[r2SCAN] amorphous InGaZnO4 (a-InGaZnO4), O atom (bonded to 1 In and 3 Ga; 2.56 Å from the defect) at interstitial H (charge -1; as H on metal; nearest metals In at 1.8 Å, In at 1.8 Å, Ga at 2.7 Å, Ga at 3.1 Å and In at 3.2 Å) (remark: such values missed their lab check; a learned potential made the glass; usually not the lowest form at this charge): electric quadrupole coupling constant C_Q of the O-17 nucleus = 1.90 MHz, electric-field-gradient (EFG) asymmetry η = 0.86
[LAK on r2SCAN geometries] In-Ga-Zn oxide (amorphous, 4:2:3 metal atomic ratio), O atom (neighbours Zn at 1.90 Å (which has 4 O), Zn at 1.95 Å (4 O), In at 2.20 Å (5 O), In at 2.32 Å (6 O); 2.52 Å from the defect) at an O vacancy holding one H (charge -1; as H on metal; the missing O was bonded to 1 In, 1 Ga and 2 Zn; nearest metals In at 1.4 Å, In at 2.1 Å, In at 2.1 Å, Zn at 3.0 Å and Ga at 3.4 Å) (remark: such values missed their lab check; a learned potential made the glass; metals trap two of the electrons, and in HSE06 such forms are almost never as stable as charge +1): electric quadrupole coupling constant C_Q of the O-17 nucleus = -1.69 MHz, electric-field-gradient (EFG) asymmetry η = 0.26
[HSE06 on r2SCAN geometries] In-Ga-Zn oxide (amorphous, 1:3:6 metal atomic ratio), O atom (bonded to 2 In and 1 Zn; 3.04 Å from the defect) at an O vacancy holding one H (charge -1; as H on metal; the missing O was bonded to 2 Ga and 2 Zn; nearest metals Ga at 1.3 Å, Zn at 1.8 Å, Zn at 2.0 Å, Zn at 3.1 Å and Ga at 3.6 Å) (remark: such values missed their lab check; a learned potential made the glass; metals trap two of the electrons, and in HSE06 such forms are almost never as stable as charge +1; includes a lasting rearrangement of the glass): electric quadrupole coupling constant C_Q of the O-17 nucleus = -4.50 MHz
[r2SCAN] In-Ga-Zn oxide (amorphous, 3:1:1 metal atomic ratio), O atom (bonded to 2 In and 1 Ga; to 2 In, 1 Ga and 1 Zn without the defect; 2.94 Å from the defect) at an O vacancy holding one H (charge +1; as H on metal; the missing O was bonded to 3 In; nearest metals In at 2.0 Å, In at 2.1 Å, In at 2.2 Å, In at 3.2 Å and Ga at 3.6 Å) (remark: such values missed their lab check; a learned potential made the glass): electric quadrupole coupling constant C_Q of the O-17 nucleus = 3.69 MHz, electric-field-gradient (EFG) asymmetry η = 0.87
[r2SCAN] amorphous GaZnO_x (Ga/Zn = 1/1), O atom (bonded to 1 Ga and 2 Zn; 2.53 Å from the defect) at interstitial H (charge -1; as H on metal; nearest metals Ga at 1.6 Å, Zn at 2.4 Å, Ga at 3.0 Å, Ga at 3.2 Å and Zn at 3.3 Å) (remark: such values missed their lab check; a learned potential made the glass; usually not the lowest form at this charge): electric quadrupole coupling constant C_Q of the O-17 nucleus = 5.50 MHz, electric-field-gradient (EFG) asymmetry η = 0.70
[HSE06 on r2SCAN geometries] amorphous In-Zn oxide (In:Zn = 2:1), O atom (bonded to 3 In; 3.17 Å from the defect) at interstitial H (charge -1; as H on metal; nearest metals In at 1.9 Å, In at 2.1 Å, In at 3.6 Å, In at 3.7 Å and In at 3.8 Å) (remark: such values missed their lab check; a learned potential made the glass; usually not the lowest form at this charge): electric quadrupole coupling constant C_Q of the O-17 nucleus = 5.34 MHz
[r2SCAN] amorphous InZnO_x (In/Zn = 1/2), O atom (bonded to 1 In and 2 Zn; 1.80 Å from the defect) at interstitial H (charge +1; as a hydroxyl; nearest metals Zn at 2.3 Å, In at 2.6 Å, In at 2.8 Å, In at 2.9 Å and Zn at 3.2 Å) (remark: such values missed their lab check; a learned potential made the glass): electric quadrupole coupling constant C_Q of the O-17 nucleus = 4.11 MHz, electric-field-gradient (EFG) asymmetry η = 0.43
[r2SCAN] In-Ga-Zn oxide (amorphous, 2:3:1 metal atomic ratio), O atom (bonded to 1 In and 2 Ga at 1.83 to 2.15 Å), defect-free, quenched sample 1 (remark: such values missed their lab check; a learned potential made the glass): electric quadrupole coupling constant C_Q of the O-17 nucleus = 5.38 MHz, electric-field-gradient (EFG) asymmetry η = 0.52
[r2SCAN] In-Ga-Zn oxide (amorphous, 1:3:2 metal atomic ratio), O atom (bonded to 1 In, 1 Ga and 1 Zn; 3.39 Å from the defect) at interstitial H (charge +1; as a hydroxyl; nearest metals Ga at 2.4 Å, Zn at 2.6 Å, In at 2.6 Å, Ga at 2.7 Å and Zn at 2.9 Å) (remark: such values missed their lab check; a learned potential made the glass): electric quadrupole coupling constant C_Q of the O-17 nucleus = 6.24 MHz, electric-field-gradient (EFG) asymmetry η = 0.10
[r2SCAN] In-Ga-Zn oxide (amorphous, 5:1:3 metal atomic ratio), O atom (bonded to 2 In and 2 Zn; 3.26 Å from the defect) at an O vacancy (charge +2; the missing O was bonded to 2 In and 2 Zn; nearest metals Zn at 2.3 Å, In at 2.6 Å, Zn at 2.8 Å, In at 2.8 Å and Ga at 3.1 Å) (remark: such values missed their lab check; a learned potential made the glass; includes a lasting rearrangement of the glass): electric quadrupole coupling constant C_Q of the O-17 nucleus = 3.18 MHz, electric-field-gradient (EFG) asymmetry η = 0.39
[LAK on r2SCAN geometries] In-Ga-Zn oxide (amorphous, 3:2:1 metal atomic ratio), O atom (bonded to 1 In, 1 Ga and 1 Zn; 3.90 Å from the defect) at interstitial H (charge -1; as H on metal; nearest metals In at 1.9 Å, In at 1.9 Å, Zn at 2.7 Å, In at 3.2 Å and In at 3.3 Å) (remark: such values missed their lab check; a learned potential made the glass; usually not the lowest form at this charge): electric quadrupole coupling constant C_Q of the O-17 nucleus = 4.72 MHz
[HSE06 on r2SCAN geometries] In-Ga-Zn oxide (amorphous, 1:2:1 metal atomic ratio), O atom (bonded to 3 Ga at 1.80 to 1.91 Å), defect-free, quenched sample 1 (remark: such values missed their lab check; a learned potential made the glass): electric quadrupole coupling constant C_Q of the O-17 nucleus = 5.55 MHz
[LAK on r2SCAN geometries] In-Ga-Zn oxide (amorphous, 2:2:1 metal atomic ratio), O atom (bonded to 1 In and 2 Ga; 2.80 Å from the defect) at interstitial H (charge -1; as a hydroxyl; nearest metals Ga at 2.4 Å, In at 2.6 Å, In at 2.6 Å, In at 2.6 Å and In at 2.9 Å) (remark: such values missed their lab check; a learned potential made the glass; it may ionize in a larger cell; metals trap two of the electrons, and in HSE06 such forms are almost never as stable as charge +1): electric quadrupole coupling constant C_Q of the O-17 nucleus = 4.35 MHz
[LAK on r2SCAN geometries] amorphous In-Ga-Zn oxide (In:Ga:Zn = 1:1:2), O atom (bonded to 1 Ga and 3 Zn at 1.87 to 2.07 Å), defect-free, quenched sample 3 (remark: such values missed their lab check; a learned potential made the glass): electric quadrupole coupling constant C_Q of the O-17 nucleus = -2.63 MHz
[r2SCAN with semicore states] amorphous GaZnO_x (Ga/Zn = 5/1), O atom (bonded to 2 Ga and 2 Zn at 1.90 to 2.12 Å), defect-free, quenched sample 1 (remark: such values missed their lab check; a learned potential made the glass): electric quadrupole coupling constant C_Q of the O-17 nucleus = 2.40 MHz
[LAK on r2SCAN geometries] amorphous In-Ga oxide (In:Ga = 1:5), O atom (bonded to 2 In and 2 Ga at 1.93 to 2.22 Å), defect-free, quenched sample 2 (remark: such values missed their lab check; a learned potential made the glass): electric quadrupole coupling constant C_Q of the O-17 nucleus = 3.63 MHz
[r2SCAN] In-Ga-Zn oxide (amorphous, 1:4:1 metal atomic ratio), O atom (bonded to 2 Ga and 1 Zn; 2.88 Å from the defect) at an O vacancy holding one H (charge -1; as H on metal; the missing O was bonded to 3 Ga; nearest metals Ga at 1.8 Å, Ga at 2.0 Å, Ga at 2.3 Å, In at 2.8 Å and Ga at 2.9 Å) (remark: such values missed their lab check; a learned potential made the glass; metals trap two of the electrons, and in HSE06 such forms are almost never as stable as charge +1; includes a lasting rearrangement of the glass): electric quadrupole coupling constant C_Q of the O-17 nucleus = 5.42 MHz, electric-field-gradient (EFG) asymmetry η = 0.77
[LAK on r2SCAN geometries] In-Ga-Zn oxide (amorphous, 2:1:2 metal atomic ratio), O atom (bonded to 2 In and 2 Zn; 3.30 Å from the defect) at an O vacancy holding one H (charge -1; as H on metal; the missing O was bonded to 2 In and 2 Zn; nearest metals In at 2.2 Å, In at 2.2 Å, Zn at 2.5 Å, Zn at 2.9 Å and Zn at 3.0 Å) (remark: such values missed their lab check; a learned potential made the glass; it may ionize in a larger cell; metals trap two of the electrons, and in HSE06 such forms are almost never as stable as charge +1; includes a lasting rearrangement of the glass): electric quadrupole coupling constant C_Q of the O-17 nucleus = 2.14 MHz
[HSE06 on r2SCAN geometries] In-Ga-Zn oxide (amorphous, 5:1:6 metal atomic ratio), O atom (of a hydroxyl; neighbours Zn at 2.10 Å (which has 4 O), In at 2.28 Å (5 O), In at 2.36 Å (6 O); H at 0.998 Å; 1.0 Å from the defect) at interstitial H (charge +1; as a hydroxyl; nearest metals Zn at 2.5 Å, In at 2.6 Å, In at 2.7 Å, In at 3.1 Å and Ga at 3.2 Å) (remark: such values missed their lab check; a learned potential made the glass): electric quadrupole coupling constant C_Q of the O-17 nucleus = -4.04 MHz, electric-field-gradient (EFG) asymmetry η = 0.57
[LAK on r2SCAN geometries] amorphous In-Zn oxide (In:Zn = 1:1), O atom (bonded to 3 In and 1 Zn; 3.49 Å from the defect) at an O vacancy holding one H (charge -1; as H on metal; the missing O was bonded to 3 In and 1 Zn; nearest metals In at 1.7 Å, In at 2.3 Å, In at 2.5 Å, In at 2.5 Å and Zn at 3.5 Å) (remark: such values missed their lab check; a learned potential made the glass; it may ionize in a larger cell; metals trap two of the electrons, and in HSE06 such forms are almost never as stable as charge +1): electric quadrupole coupling constant C_Q of the O-17 nucleus = -2.36 MHz
[LAK on r2SCAN geometries] amorphous InZnO_x (In/Zn = 1/5), O atom (bonded to 1 In and 3 Zn; 2.76 Å from the defect) at an O vacancy (charge +2; the missing O was bonded to 4 Zn; nearest metals Zn at 2.0 Å, Zn at 2.4 Å, Zn at 2.4 Å, Zn at 2.5 Å and Zn at 3.2 Å) (remark: such values missed their lab check; a learned potential made the glass; includes a lasting rearrangement of the glass): electric quadrupole coupling constant C_Q of the O-17 nucleus = -0.89 MHz
[LAK on r2SCAN geometries] In-Ga-Zn oxide (amorphous, 2:1:3 metal atomic ratio), O atom (bonded to 2 In and 1 Ga; 2.96 Å from the defect) at an O vacancy holding one H (charge +1; as H on metal; the missing O was bonded to 2 In, 1 Ga and 1 Zn; nearest metals In at 2.1 Å, In at 2.3 Å, Ga at 2.3 Å, Zn at 3.0 Å and Zn at 3.4 Å) (remark: such values missed their lab check; a learned potential made the glass): electric quadrupole coupling constant C_Q of the O-17 nucleus = -4.93 MHz
[r2SCAN] amorphous InGaO_x (In/Ga = 1/1), O atom (bonded to 4 In at 2.15 to 2.48 Å), defect-free, quenched sample 3 (remark: such values missed their lab check; a learned potential made the glass): electric quadrupole coupling constant C_Q of the O-17 nucleus = 2.91 MHz, electric-field-gradient (EFG) asymmetry η = 0.44
[HSE06 on r2SCAN geometries] In-Ga-Zn oxide (amorphous, 3:1:2 metal atomic ratio), O atom (bonded to 2 In, 1 Ga and 1 Zn; 3.59 Å from the defect) at an O vacancy (charge +2; the missing O was bonded to 1 In, 1 Ga and 2 Zn; nearest metals Zn at 2.0 Å, Zn at 2.3 Å, In at 2.6 Å, Ga at 2.6 Å and In at 3.3 Å) (remark: such values missed their lab check; a learned potential made the glass): electric quadrupole coupling constant C_Q of the O-17 nucleus = 1.49 MHz
[LAK on r2SCAN geometries] amorphous Ga2O3 (a-Ga2O3), O atom (bonded to 3 Ga; 3.76 Å from the defect) at an O vacancy holding one H (charge +1; as H on metal; the missing O was bonded to 4 Ga; nearest metals Ga at 1.8 Å, Ga at 2.1 Å, Ga at 2.2 Å, Ga at 2.3 Å and Ga at 3.4 Å) (remark: such values missed their lab check; a learned potential made the glass): electric quadrupole coupling constant C_Q of the O-17 nucleus = 5.32 MHz
[HSE06 on r2SCAN geometries] In-Ga-Zn oxide (amorphous, 10:1:1 metal atomic ratio), O atom (bonded to 3 In and 1 Zn at 2.11 to 2.16 Å), defect-free, quenched sample 1 (remark: such values missed their lab check; a learned potential made the glass): electric quadrupole coupling constant C_Q of the O-17 nucleus = 1.95 MHz
[LAK on r2SCAN geometries] amorphous In-Ga-Zn oxide (In:Ga:Zn = 4:1:1), O atom (bonded to 3 In; 2.68 Å from the defect) at an O vacancy (charge +2; the missing O was bonded to 4 In; nearest metals In at 2.2 Å, In at 2.2 Å, In at 2.7 Å, In at 3.4 Å and In at 3.7 Å) (remark: such values missed their lab check; a learned potential made the glass; includes a lasting rearrangement of the glass): electric quadrupole coupling constant C_Q of the O-17 nucleus = 4.27 MHz
[HSE06 on r2SCAN geometries] amorphous GaZnO_x (Ga/Zn = 1/2), O atom (bonded to 1 Ga and 3 Zn; 3.90 Å from the defect) at interstitial H (charge +1; as a hydroxyl; nearest metals Ga at 2.4 Å, Zn at 2.5 Å, Zn at 2.5 Å, Zn at 2.6 Å and Zn at 2.8 Å) (remark: such values missed their lab check; a learned potential made the glass; includes a lasting rearrangement of the glass; the sign means little, as η is near 1): electric quadrupole coupling constant C_Q of the O-17 nucleus = 3.56 MHz
[LAK on r2SCAN geometries] In-Ga-Zn oxide (amorphous, 2:1:1 metal atomic ratio), O atom (bonded to 1 In and 2 Ga; to 2 In and 2 Ga without the defect; 2.57 Å from the defect) at an O vacancy holding two H (charge +2; as one H on metal and a hydroxyl; the missing O was bonded to 2 Ga and 1 Zn; nearest metals Ga at 1.8 Å, Ga at 1.9 Å, Zn at 2.1 Å, Ga at 2.5 Å and Ga at 3.7 Å) (remark: such values missed their lab check; a learned potential made the glass): electric quadrupole coupling constant C_Q of the O-17 nucleus = 4.01 MHz
[r2SCAN] amorphous InZnO_x (In/Zn = 1/3), O atom (bonded to 4 Zn; 3.61 Å from the defect) at interstitial H (charge -1; as a hydroxyl; nearest metals Zn at 2.2 Å, Zn at 2.3 Å, Zn at 2.4 Å, Zn at 2.6 Å and In at 2.8 Å) (remark: such values missed their lab check; a learned potential made the glass; it may ionize in a larger cell; metals trap two of the electrons, and in HSE06 such forms are almost never as stable as charge +1): electric quadrupole coupling constant C_Q of the O-17 nucleus = 2.03 MHz, electric-field-gradient (EFG) asymmetry η = 0.76
[HSE06 on r2SCAN geometries] In-Ga-Zn oxide (amorphous, 1:1:4 metal atomic ratio), O atom (bonded to 1 In, 1 Ga and 1 Zn at 1.79 to 2.11 Å), defect-free, quenched sample 1 (remark: such values missed their lab check; a learned potential made the glass): electric quadrupole coupling constant C_Q of the O-17 nucleus = -4.88 MHz
[r2SCAN] amorphous InZnO_x (In/Zn = 5/1), O atom (bonded to 3 In at 2.13 to 2.20 Å), defect-free, quenched sample 1 (remark: such values missed their lab check; a learned potential made the glass): electric quadrupole coupling constant C_Q of the O-17 nucleus = 2.07 MHz, electric-field-gradient (EFG) asymmetry η = 0.89